Formula, Case, Functional, Shortest bond from adsorbate C to surface Ru [Å]
C atom adsorbed on Ru(0001) at an I precoverage of 5.9 nm⁻², 1.02 nm² cell, rev-vdW-DF2, 1.86